amorphous InGaZnO4 generated with a cooling rate of 3 K/ps, O vacancy holding one H (charge 0; with one electron trapped on metals)
functional: r2SCAN
remark: not checked against measurements; a learned potential made the glass; such forms are almost never the stable ones; most sites may ionize in a larger cell
average overall EPR linewidth (standard deviation) from In, Ga and H hyperfine interactions for 6 sites: 258.2 mT
rms width of the whole ESR spectrum from In, Ga and H hyperfine splittings (smallest of 6 sites): 66.9 mT
rms width of the whole ESR spectrum from In, Ga and H hyperfine splittings (largest of 6 sites): 744.8 mT
site-to-site scatter (1σ, 6 sites) in the standard deviation of the entire EPR pattern arising from In, Ga and H hyperfine interactions: 244.7 mT